Calculated properties

With HSE06+D3, we obtain for a sheet of InAlS2Se [Cmc21] (2 layers) a cleaving energy of 0.22 J/m².

With r²SCAN+D4, we obtain for a sheet of Ga4Se3S [Pmc21] (1 layer) a cleaving energy of 0.24 J/m².